First-principles data

Compound  System  Theory  Remark  Result
gas-phase reaction GaMe2I → GaMeI + Me  -  PBE0-D3(BJ)  not checked against measurements  reaction enthalpy for bond cleavage at 298 K 296.6 kJ/mol; ΔS(298 K, 1 bar) for the reaction 157 J/(mol K)
InGaZnO4 (amorphous, bare surface)  surface Zn atom (bonded to 3 O, and to Cl of the adsorbate; 1.7 Å below the adsorbate-free surface's top heavy atom) beside intact adsorbed SiMe3Cl, coverage 0.86 × 10¹⁴ cm⁻²  HSE06 ΔSCF on r2SCAN+rVV10 geometries  its lab check passed, but had no case like this; one small patch, and a learned potential made the glass; at best metastable, as a reacted form is lower  Zn 2p3/2 BE shift from the substrate signal 0.51 eV
m-HfO2(001) surface hydroxylated with 7.6 bridge-bonded OH per nm²  reaction O-Hf(C5H5)(NMe2)2* + H2O → O-Hf(C5H5)(NMe2)(OH)* + HNMe2 (co-reactant's ligand exchange; following O-H* + HfCp(NMe2)3 → O-Hf(C5H5)(NMe2)2* + HNMe2; the grafted Hf is bonded to two O and one OH of the surface), 1.06 nm² simulation cell  transition-state theory on rev-vdW-DF2//r2SCAN+rVV10  r2SCAN+rVV10 missed its lab check on barriers; a higher saddle may lie on the way; the barrier may be largely the molecule's release from another site  log10 of the gas-surface reaction rate in s⁻¹ per free site at a reactant gas pressure of 1 Torr and 100 °C -0.1; log10 of the gas-surface reaction rate in s⁻¹ per free site at a reactant gas pressure of 1 Torr and 200 °C 0.3; log10 of the gas-surface reaction rate in s⁻¹ per free site at a reactant gas pressure of 1 Torr and 300 °C 0.5; log10 of the gas-surface reaction rate in s⁻¹ per free site at a reactant gas pressure of 1 Torr and 400 °C 0.7; log k (base 10, s⁻¹) referenced to the adsorbed state, T = 100 °C 0.9; log k (base 10, s⁻¹) referenced to the adsorbed state, T = 200 °C 3.3
gas-phase abstraction Ir(EtCp)(cod) + OH → Ir(cyclo[C(CH2CH2)CHCHCHCH])(cod) + H2O  cod: 1,5-cyclooctadiene  PW6B95-D3(BJ)//ωB97X-D3(BJ)  the same calculation in ωB97M-V missed its lab check on transition metals' reaction enthalpies  heat of reaction ΔH at 298 K -65.8 kJ/mol